{"formula": "Pd4Pt5", "sg": "I4/mmm", "xc": "EAM (force field)", "GH [GPa]": 64.18, "E_Hill [GPa]": 178.4, "C11 [GPa]": 364.6, "C12 [GPa]": 200.6, "C13 [GPa]": 242.0, "C33 [GPa]": 329.9}
{"formula": "Ba2MgPd4Sb3", "sg": "P-4m2, no. 115", "xc": "HSEsol", "DOS within ~0.4 eV of EF [states/eV per atom]": 0.369}
{"formula": "Al3Cu7Ru2", "sg": "P3m1, no. 156", "case": "point defect v_Cu^0 (next to 4 Al, 7 Cu and 3 Ru), 36-atom cell, from the pure elements", "xc": "DFT-HSE06", "remark": "doubtful: it includes the strain energy of another functional's geometry", "ΔEf [eV]": 0.24}
{"formula": "AsCa3P2", "sg": "P-62m, no. 189", "case": "point defect Ga_As, 1 in 6", "xc": "DFT-HSE06", "calculated largest gap near EF [eV]": 0.552, "calculated energy separation between the highest filled and lowest empty states [eV]": 0.552, "cell spin magnetic moment [μB]": 2, "largest local spin magnetic moment μ_spin [μB]": 0.309}
{"formula": "Mn3Pd7(100)", "sg": "C2/m, no. 12", "case": "13.6 Å film", "xc": "DFT-r2SCAN", "remark": "not the ground state", "net magnetization [μ_B/atom]": 1.45}
{"formula": "AgPt8(0001)", "sg": "P-31m, no. 162", "case": "20.4 Å film", "xc": "r2SCAN+SOC", "calculated band gap [eV]": 0.00}
{"formula": "Cr3CN", "sg": "Cmcm", "xc": "DFT-r2SCAN", "DOS within ~0.2 eV of EF [states/eV per atom]": 0.890}
{"formula": "Al7Ti", "sg": "C2/m, no. 12", "case": "point defect Ti_i^0, 32-atom cell, Al-rich", "xc": "SCAN+rVV10", "remark": "doubtful: it includes the strain energy of another functional's geometry", "ΔEf [eV]": 2.51}
{"formula": "AlCo4Ti5(101)", "sg": "P4/mmm, no. 123", "case": "11.3 Å film", "xc": "DFT-PBEsol", "electron work function [eV]": 4.14}
{"formula": "Ti2TaCo3", "sg": "P4/mmm", "case": "(101) surface, 11.0 Å film", "xc": "DFT-r2SCAN", "calculated band gap [eV]": 0.00}
{"formula": "AgCa5Pd4", "sg": "P4/mmm, no. 123", "xc": "PET-OMat-S (machine-learned potential)", "average volume per atom [Å³/atom]": 22.9}
{"formula": "AgAlO2", "sg": "Pna2_1, no. 33", "case": "point defect Ir_Ag, 1 in 8", "xc": "DFT-PBEsol", "calculated largest gap near EF [eV]": 0.539, "calculated energy separation between the highest filled and lowest empty states [eV]": 0.539, "observed": "undoped AgAlO2 (orthorhombic β, Pna21): band gap 2.95 eV"}
{"formula": "Ag3Se4Sn", "sg": "I-42m, no. 121", "case": "point defect Cd_Ag (site 2 of 2), 1 in 12", "xc": "N12", "substitution energy [eV]": -1.29}
{"formula": "Pt4S4Se3Te", "sg": "Pm", "case": "neutral S-on-Pt antisite (site 2 of 4), 24-atom cell, from the pure elements", "xc": "vdW-DF2", "remark": "doubtful: it includes the strain energy of another functional's geometry", "ΔEf [eV]": 2.07}
{"formula": "ZrSnPt3Se10", "sg": "P3m1", "case": "neutral Pt vacancy (site 2 of 3), 45-atom cell, from the pure elements", "xc": "HSE06+D3(BJ)", "remark": "doubtful: it includes the strain energy of another functional's geometry", "ΔEf [eV]": 5.01}
{"formula": "InSc", "sg": "P4/mmm, no. 123", "xc": "WC", "DOS within ~0.4 eV of EF [states/eV per atom]": 0.886}
{"formula": "Co2Se3Ti", "sg": "P2_1/m, no. 11", "case": "free-standing 2D crystal, 2 layers", "xc": "r2SCAN+rVV10", "DOS within ~0.2 eV of EF [states/eV per atom]": 0.293, "near-EF spin polarization [%]": -67.63, "largest local spin magnetic moment μ_spin [μB]": 1.925}
{"formula": "Ag4TiV2", "sg": "I4mm, no. 107", "xc": "DFT-PBEsol", "DOS within ~0.4 eV of EF [states/eV per atom]": 1.004, "near-EF spin polarization [%]": 29.98, "largest local spin magnetic moment μ_spin [μB]": 1.726}
{"formula": "BaPb2S3", "sg": "P-3m1", "xc": "DFT-PBEsol", "C13 [GPa]": 44.07, "C33 [GPa]": 80.05, "C44 [GPa]": 43.75, "ν (Hill average)": 0.280}
{"formula": "GdAl3C3", "sg": "P63/mmc", "case": "neutral C vacancy (5-fold site), 42-atom cell", "xc": "DFT-r2SCAN", "DOS within ~0.4 eV of EF [states/eV per atom]": 0.107, "near-EF spin polarization [%]": 17.69, "cell spin magnetic moment [μB]": 43.28, "largest local spin magnetic moment μ_spin [μB]": 7.058}
{"formula": "AlAu4GaY6", "sg": "I4/mmm, no. 139", "xc": "DFT-r2SCAN", "average volume per atom [Å³/atom]": 23.1}
{"formula": "Hg4PoTe3", "sg": "Pm-3m, no. 221", "xc": "DFT-HSE06", "compression modulus [GPa]": 53}
{"formula": "Ag3Cd2HgP3S12", "sg": "C2", "xc": "PET-MAD-S 1.6 (machine-learned potential)", "formation energy per atom [eV/atom]": -0.41}
{"formula": "AsSn3Te2(001)", "sg": "C2/m, no. 12", "case": "19.7 Å film", "xc": "DFT-HSE06", "DOS within ~0.2 eV of EF [states/eV per atom]": 0.346}